Computed values

We ran rev-vdW-DF2 on the reaction Ti(CH3)2Cp2* + H* → Ti(CH3)Cp2* + CH4* on Si-terminated TiSi(210) (axes b < c < a) and found that its length of the breaking Ti-C bond in the transition state is 2.48 Å, its r(C···H) of the newly forming bond in the transition structure is 1.51 Å, its imaginary frequency of the transition state (magnitude, rigid slab) is 1112 1/cm, its net QTAIM charge on the adsorbate in the transition state is -0.03 e and its zero-point energy correction to the forward activation energy is -0.03 eV.